Computed values

HfZrO4 (Pc), W-Sc pair (W_Hf–Sc_Hf), polar orthorhombic phase, Hf and Zr in alternate (001) planes, charge +1, atom: W with 7 O at 1.81 to 2.21 Å, part of the defect by HSE06 ΔSCF on r2SCAN geometries (remark: such values missed their lab check, which had only other elements) => W 4f core-level shift with respect to W_Hf in the +2 charge state -0.19 eV
orthorhombic Hf0.5Zr0.5O2 sandwiched between W(001) electrodes, W atom (bonded to 1 H at 1.85 Å and 10 W at 2.70 to 3.24 Å; bonded to the added H; 3.1 Å into the electrode from the electrode's outer plane that the polarization points towards) at interstitial H (3.0 Å into the electrode from the electrode's outer plane that the polarization points towards) in a stack by r2SCAN ΔSCF (remark: atoms' shifts narrowly missed their lab check; one small model of the interface) => ΔEB(W 4f) relative to the same atom in the defect-free system 0.07 eV
amorphous HfO2 between W(110) electrodes with 6.2 more O per nm², W atom (bonded to 1 N at 2.08 Å, 1 O at 2.37 Å and 6 W at 2.65 to 3.23 Å; bonded to the added N; in the electrode's outer plane) at N on O's site (1.3 Å outside the electrode's outer plane) in a stack by PBEsol ΔSCF on r2SCAN geometries (remark: atoms' shifts narrowly missed their lab check; one small model of the interface; the stack has a lower, rebuilt form) => ΔEB(W 4f) relative to the same atom in the defect-free system -0.02 eV, W 4f binding-energy shift excluding final-state screening, vs. the same atom with no defect -0.05 eV, W 4f ΔBE, final-state part (with defect minus without, same atom) 0.03 eV
2H-WS2 (P6_3/mmc), Mo-C pair (Mo_W–C_S), 2H polytype, at the measured lattice, charge 0, atom: W with 1 C at 2.02 Å and 5 S at 2.41 to 2.43 Å, 2.0 Å from the defect by HSE06 ΔSCF on r2SCAN geometries (remark: such values missed their lab check, which had only other elements) => W 4f core-level shift relative to the perfect crystal -0.17 eV